compound, case, functional, remark, result
beta-SiC, "Pd interstitial defect (Pd(i)), most stable configuration on the diffusion path", DFT-HSE06, a rival form or path lies close; not checked against measurements, relaxation volume in charge state 0 17.4 Å3
"excess Sr atom dissolved in methylated organosilicate (SiCOH), one –CH3 per Si", "charge 0 e, most stable site in each amorphous cell, cell-averaged", DD-PBE0 on r2SCAN geometries, not checked against measurements; the glass is a bond-switching model, dissolution energy with respect to a free Sr atom -1.21 eV
VOCl2 + HCl abstraction channel of the gas-phase H + VOCl3 reaction, -, ωB97X-D3(BJ), -, entropy of reaction at 298 K and 1 bar 57.3 J/(mol K); zero-point energy correction to the reaction enthalpy 11.1 kJ mol⁻¹
the gas-phase dissociation MoF5(NHMe)⁺ → MoF4(NHMe) + F⁺, -, ωB97M-V//ωB97X-D3(BJ), not checked against measurements; the ion is at best metastable, dissociation energy D_0 10.83 eV
"slab model of the orthorhombic Pca21 HfO2 (111) surface (free-standing, 5 cation layers)", "polar axis ∥ c, double-sided HF adsorption at 1 per 45 Å² per face", r2SCAN+rVV10, not checked against measurements, "Δd_1,2/d_bulk (cation layers counted from the positive-polarization face) 0.4 %; Δd_2,3/d_bulk (cation layers counted from the positive-polarization face) 0.7 %; Δd_3,4/d_bulk (cation layers counted from the positive-polarization face) 1.0 %; Δd_4,5/d_bulk (cation layers counted from the positive-polarization face) 0.3 %"
bare TiN(100), "MoO2Br2 adsorbed on a full inhibitor layer of acetylacetone (enol) (bound by Hacac → C5H7O2* + ½ H2; 3.4 per nm²), 1.78 nm² cell", rev-vdW-DF2//r2SCAN+rVV10, "not checked against measurements; its electronic state is in doubt; the adsorbed precursor is ionized, so this holds only at about one per cell", "molecular E_ads, negative for exothermic adsorption -0.92 eV"
amorphous In-Ga-Zn oxide (In:Ga:Zn = 2:1:2), "O atom (bonded to 1 In and 2 Ga; to 2 In and 2 Ga without the defect; 2.79 Å from the defect) at an O vacancy holding two H (charge 0; as two H on metals; the missing O was bonded to 1 In, 1 Ga and 2 Zn; nearest metals Zn at 2.0 Å, Zn at 2.0 Å, Ga at 2.5 Å, In at 2.8 Å and Zn at 3.1 Å)", DFT-r2SCAN, such values missed their lab check; a learned potential made the glass; includes a lasting rearrangement of the glass, ¹⁷O quadrupolar coupling constant C_Q 4.91 MHz; asymmetry parameter of the nuclear quadrupole interaction 0.10
an isolated pair of neutral Sc and Te atoms, "lowest electronic state found, relative to the separate atoms", scalar-relativistic r2SCAN, not checked against measurements, interaction energy at a separation of 0.25 Å 11136.4 eV; interaction energy at a separation of 0.3 Å 7219.8 eV; interaction energy at a separation of 0.35 Å 4869.3 eV; interaction energy at a separation of 0.4 Å 3420.0 eV; interaction energy at a separation of 0.45 Å 2487.6 eV; interaction energy at a separation of 0.5 Å 1858.7 eV
the gas-phase dissociation TeO2(OH)2⁻ → TeO(OH)2⁻ + O, -, ωB97M-V//ωB97X-D3(BJ), "not checked against measurements; unsure, as CCSD(T) disagrees", dissociation energy D_0 3.24 eV
fluorine-on-oxygen substitutional defect in amorphous indium-gallium-zinc oxide (In:Ga:Zn molar ratio of 10:1:1), "at an O site originally bonded to In at 2.08 Å, Zn at 2.09 Å, In at 2.11 Å, In at 2.52 Å, Fermi level at the conduction band minimum, against ½F2 and ½O2", DFT-r2SCAN, a learned potential made the glass; not checked against measurements; one site in one model; may include the glass's own relaxation, "E_form, charge state +1 -1.76 eV"
reaction Cu(cod)* → Cu(cyclo[CH2CH2CHCHCH2CHCHCH])* + H* on Cu(111), "cod: 1,5-cyclooctadiene", harmonic transition-state theory on r2SCAN+rVV10//rev-vdW-DF2, "the same calculation in rev-vdW-DF2 missed its lab check on barriers; the barrier may be too low, as DFT didn't follow the whole path", "log10 kf(200 °C) in s⁻¹ 0.3; log10 kf(300 °C) in s⁻¹ 2.5; log10 kf(400 °C) in s⁻¹ 4.1; log₁₀(k_−1/s⁻¹), reverse step, per site with θ = 1 for each reacting adsorbate, T = 300 °C 8.0"
"MFM capacitor at V = 0 (film: Pca21 ZrO2 (001), both electrodes: Al (111))", "8 cation monolayers, single-domain state, abrupt contacts to face-centred cubic Al strained onto the film, P defined relative to centrosymmetric cubic fluorite", PBEsol in Quantum ESPRESSO on r2SCAN+rVV10 geometries, not checked against measurements; the electrode is strained by up to 6.5%, "through-thickness electric field in the film (positive along P, negative against it) 0.4 MV/cm"